DFT results

With PBEsol, we obtain for the (11-20) surface of MgCd4Se3Te2 in R3m (6.6 Å film) a mean distance to the nearest neighbour of 2.620 Å, a distance between the film's outermost nuclei of 5.074 Å and a shortest distance between two atoms of 2.523 Å.
With PBEsol, we obtain for the Ni2In3(0001) surface in P-3m1 (10.5 Å film) a work function of 4.17 eV.